Simulation summary

Formula  Symmetry  Case  Functional  Remark  Result
Ge3SiO8  #5  Sb-for-Ge substitution (Sb_Ge) (site 2 of 2), 1 out of 6  r2SCAN  doubtful  substitution energy 2.51 eV
Ni3Fe  #139  (100) surface plane, d_slab = 7.0 Å  PW91  -  density of states within about 0.2 eV of the Fermi level 1.100 states/eV per atom; spin polarisation near the Fermi level -65.12 %; largest spin moment on one atom 3.050 μB
In3NAs2  P3m1  O substituting for N, 1 in 4  r2SCAN  -  density of states within about 0.4 eV of the Fermi level 0.101 states/eV per atom
SiSn  #156  Bi-for-Sn substitution (Bi_Sn) (next to 4 Sn), 1 out of 12  PBE  -  substitution energy 0.54 eV
LuSc3Au4Sn4  #215  -  r2SCAN+rVV10  -  calculated band gap 0.22 eV
W3GeSi5  #42  (100) surface plane, d_slab = 9.1 Å  MACE-MPA-0 (machine-learned potential)  -  surface energy 1.82 J/m²
SnPb3O4  #107  nanosheet, thickness of 2 layers  r2SCAN+rVV10  doubtful  electron affinity 1.85 eV
SnSi2  #119  (100) surface plane, H-terminated 4.1 Å slab  LDA  -  electron affinity 3.63 eV
TiSnO4  #31  (100) surface plane, d_slab = 9.2 Å  MACE-MPA-0 (machine-learned potential)  -  surface energy 1.27 J/m²
cubic rubidium hexabromostannate  -  Te-for-Br substitution (Te_Br), 4.17% Te doping  HSE03  doubtful  calculated widest gap near the Fermi level 0.801 eV
HfZrSe4  #119  (100) surface plane, d_slab = 7.9 Å  LAK  doubtful: the cell's symmetry or starting geometry may have kept it from a lower structure  calculated band gap 0.80 eV
MnFe2Al  #71  neutral Al vacancy defect (v_Al), biaxial ε_∥ = +0.75% in (100) ({110} in cubic indices), 32 atoms/cell  PBEsol  doubtful: the moment doesn't fit the electron count, so bands are partly filled on this k-mesh  net spin moment of the cell 1.924 μB; largest spin moment on one atom 2.046 μB